Simulation summary

Task: estimate the BEEF-vdW result for the (100) surface of Ag$_2$CuSnTe$_4$ (I$\bar{4}$2m) (15.3 Å film).
Answer: vacuum work function 4.96 eV

Task: estimate the r²SCAN result for the (001) surface of Ba$_2$SnBi$_2$ (Immm) (10.2 Å film).
Answer: vacuum work function 1.39 eV

Task: estimate the HSE result for the (10$\bar{1}$1) surface of Ni$_2$AuIn$_4$ (R$\bar{3}$m) (3.6 Å film).
Answer: vacuum work function 3.94 eV

Q: What does GGA-PBEsol give for the (001) surface of RhCo (C2/m) (17.3 Å film)?
A: The vacuum work function is 4.80 eV.

Task: estimate the HSE result for the (101) surface of Co$_8$Sn (I4/mmm) (9.7 Å film) (remark: doubtful: the run may have ended in a false, metastable or unconverged electronic or spin state).
Answer: vacuum work function 3.94 eV

Task: estimate the BEEF-vdW result for the (11$\bar{2}$0) surface of TaMoN$_2$ (P$\bar{6}$m2) (5.7 Å film).
Answer: vacuum work function 4.06 eV

Task: estimate the vdW-DF3-opt1 result for the (010) surface of Zr$_2$Ti$_2$C$_3$ (C2/m) (4.8 Å film).
Answer: vacuum work function 3.49 eV

Task: estimate the HSE result for a slab model of the (100) surface of TaNb$_2$W$_2$Mo (about 10 Å thick (on the ordered crystal's own axes), with Al for the outermost Mo).
Answer: vacuum work function 3.69 eV

Task: estimate the r²SCAN result for the (10$\bar{1}$0) surface of Pd$_3$Cu (P6$_3$/mmc) (9.3 Å film).
Answer: vacuum work function 5.03 eV

Q: What does TM give for the (100) surface of Pt$_4$Ag (C2/m) (12.2 Å film)?
A: The vacuum work function is 5.46 eV.

Task: estimate the r2SCAN+SOC result for the (101) surface of RhPt$_2$ (I4$_1$/amd) (7.6 Å film).
Answer: vacuum work function 5.40 eV

Task: estimate the GGA-PBEsol result for the (010) surface of SiC (Amm2) (9.4 Å film).
Answer: vacuum work function 4.50 eV
In experiments on SiC (phase not stated), the work function is 3.5 eV (thermionic emission).

Task: estimate the r²SCAN result for a slab model of the (0001) surface of Ag$_3$Cu (about 9 Å thick).
Answer: vacuum work function 4.48 eV

Task: estimate the HSE result for the (110) surface of CaMgAgGa (F$\bar{4}$3m) (9.8 Å film).
Answer: vacuum work function 3.15 eV

Q: What does HISS give for the (100) surface of ScPd7Ga2 (I4/mmm) (6.0 Å film)?
A: The vacuum work function is 4.44 eV.

Task: estimate the rVV10 result for a slab model of the (0001) surface of Co$_2$AlGe$_2$ (about 9 Å thick (on the ordered crystal's own axes)).
Answer: vacuum work function 4.76 eV

Task: estimate the optPBE-vdW result for the (100) surface of Ta$_5$WC$_6$ (C2/m) (14.1 Å film).
Answer: vacuum work function 4.37 eV

Task: estimate the r²SCAN result for the (100) surface of TiTa$_2$Nb$_2$ (C2/m) (6.7 Å film).
Answer: vacuum work function 3.86 eV

Q: What does HSE give for the (010) surface of Sr$_3$In$_4$Ga$_2$ (C2/m) (9.7 Å film)?
A: The vacuum work function is 3.61 eV.

Q: What does GGA-PBEsol give for the (110) surface of NbW4Mo5 (P4/mmm) (8.9 Å film)?
A: The vacuum work function is 4.73 eV.

Task: estimate the HSE12 result for a freestanding sheet of GeSbTe$_3$.
Answer: vacuum work function 5.16 eV

Task: estimate the HSE result for the (101) surface of Ca$_5$Zn$_4$Ga (P4/mmm) (3.5 Å film).
Answer: vacuum work function 3.04 eV

Task: estimate the HSE result for the (001) surface of Pd6Au5Al (Immm) (12.4 Å film).
Answer: vacuum work function 5.20 eV

Task: estimate the r2SCAN+SOC result for the (10$\bar{1}$0) surface of Mg$_3$Ru$_2$PtSn$_3$ (P$\bar{6}$2m) (12.9 Å film).
Answer: vacuum work function 4.10 eV

Q: What does r2SCAN+rVV10 give for the (001) surface of WCr (Imma) (4.3 Å film)?
A: The vacuum work function is 4.77 eV.

Q: What does r²SCAN give for the (110) surface of Ru2CoNi2Al5 (P4mm) (4.2 Å film)?
A: The vacuum work function is 4.81 eV.

Task: estimate the HSE result for the (110) surface of AgSnSb (F-43m) (11.9 Å film) (remark: doubtful).
Answer: vacuum work function 4.32 eV

Task: estimate the DFT-LDA result for the (110) surface of Ni$_8$In (I4/mmm) (10.7 Å film).
Answer: vacuum work function 4.86 eV

Task: estimate the HSE result for a (001) film of Ni3GeSi2 (about 8 Å thick ({101} on the underlying tetragonal axes), with Pt for the outermost Ni).
Answer: vacuum work function 4.94 eV

Task: estimate the HISS result for the (001) surface of Hf2CuSi4 (Cmcm) (3.6 Å film).
Answer: vacuum work function 4.50 eV

Task: estimate the HSE12 result for the (10$\bar{1}$0) surface of Sc$_3$Ga$_4$Ge$_2$ (P$\bar{6}$2m) (11.9 Å film).
Answer: vacuum work function 3.49 eV

Task: estimate the GGA-PBEsol result for the (11$\bar{2}$0) surface of Pb$_3$Sn$_2$Se$_5$ (R$\bar{3}$m) (6.4 Å film).
Answer: vacuum work function 4.16 eV